DFT results

When three-step thermal ALD of Rh on the Rh(111) surface with sequential RhF6, HI and H2 exposures (doses: 10 Pa for 2 s then 100 Pa for 10 s then 100 Pa for 10 s, with 5 s purges) is calculated with a mean-field microkinetic model on rev-vdW-DF2 (worse than guessing on published processes) (remark: this model missed its lab check; saturation is unsure, as dense layers rebuild the surface; the precursor may go on decomposing, so the real window may end far lower; the film may be impure; by-products leave only because the model's crowding weakens their binding; the window has gaps), the bottom of the ALD process temperature window, scan of 50–400 °C is 50 °C and the upper temperature limit of the ALD window (scanned from 50 to 400 °C) is 400 °C.
We ran a mean-field microkinetic model on r2SCAN+rVV10//rev-vdW-DF2 (worse than guessing on published processes) on thermal ALD Ru on Ru(10-15), pulse sequence Ru(EtCp)2 → O2 (doses: 10 Pa for 2 s then 100 Pa for 10 s, with 5 s purges) (remark: this model missed its lab check; every site acts as a step edge in the model; the precursor already loosens a ligand as it lands; the model has no sink for the precursor's carbon, so any that stays limits growth; saturation is unsure, as dense layers rebuild the surface) and found that its bottom of the ALD process temperature window, scan of 50–400 °C is 200 °C.
When thermal ALD of Ir on Ir(111) from IrCl(CO)3, then chd (doses: 10 Pa for 2 s then 100 Pa for 10 s, with 5 s purges, chd: 1,3-cyclohexadiene) is calculated with a mean-field microkinetic model on r2SCAN+rVV10//rev-vdW-DF2 (worse than guessing on published processes) (remark: this model missed its lab check; the model has no sink for the precursor's carbon, so any that stays limits growth; near this end, may be a numerical spike), the bottom of the ALD process temperature window, scan of 50–400 °C is 125 °C.
When thermal atomic layer deposition of Mo on Mo(111) from MoCl4 and NH3, with MoCl4 dosed first (doses: 10 Pa for 2 s then 100 Pa for 10 s, with 5 s purges) is calculated with a mean-field microkinetic model on RPBE//rev-vdW-DF2 (worse than guessing on published processes) (remark: this model missed its lab check; saturation is unsure, as dense layers rebuild the surface), the bottom of the ALD process temperature window, scan of 50–400 °C is 275 °C and the upper temperature limit of the ALD window (scanned from 50 to 400 °C) is 325 °C.